DFT results

PBE run on TaAsCl, two-dimensional (2D) nanosheet, +1.6% uniaxial strain along a shortest lattice vector (remark: doubtful: the cells may differ in a second way, such as a distortion that only some of them made, so their differences needn't come from the stated change) finished: work function = 5.09 eV